| Compound | Space group | Method | Maximum phonon frequency at Γ (simulation cell) [cm-1] | Energy of mixing ΔE_mix (reference states: Ga3P2As and In3P2As, both in space group C222) [meV per atom] | Directionally averaged hole effective mass (harmonic mean) [m₀] |
|---|---|---|---|---|---|
| As1 Ga1 In2 P2 | C2 | DFT (PBEsol) | 342.2 | 10.94 | 0.099 |